First-principles data

Within GGA-PBE, B2 ZrZn is found to have a shear modulus of 48 GPa and a tensile modulus of 124 GPa.
Within GGA-PBE, Tm$_{2}$NiAs$_{2}$ (space group P6$_{3}$/mmc, #194) is found to have a shear modulus of 48 GPa and a tensile modulus of 125 GPa.
Within r²SCAN, Pd$_{8}$Zn (space group I4/mmm, #139) is found to have a shear modulus of 51 GPa and a tensile modulus of 139 GPa.
BaHgSe$_{2}$ (space group I4/mcm, #140) was studied in r2SCAN+rVV10, where its shear modulus equals 16 GPa and its tensile modulus equals 41 GPa.
BaSi2As2 (space group P42mc) was studied in r2SCAN+rVV10, where its shear modulus equals 39 GPa and its tensile modulus equals 95 GPa.
Within r²SCAN, V3AlC (space group Pm-3m) is found to have a shear modulus of 103 GPa and a tensile modulus of 257 GPa.
Within r²SCAN, RePt (space group P4/mmm, #123) is found to have a shear modulus of 173 GPa and a tensile modulus of 444 GPa.
MoCo$_{3}$B$_{2}$ (space group P6/mmm, #191) was studied in r²SCAN, where its shear modulus equals 176 GPa and its tensile modulus equals 444 GPa.
NeLaOBr (space group P4/nmm) was studied in r2SCAN+rVV10, where its shear modulus equals 13 GPa and its tensile modulus equals 33 GPa.
Li2GeF6 (space group P-31m) was studied in r²SCAN, where its shear modulus equals 46 GPa and its tensile modulus equals 114 GPa.
Cs2AuBrCl6 (space group C2/m) was studied in r2SCAN+rVV10, where its shear modulus equals 4 GPa and its tensile modulus equals 11 GPa.
BaPt2Cu3 (space group P6/mmm) was studied in r²SCAN, where its shear modulus equals 42 GPa and its tensile modulus equals 112 GPa.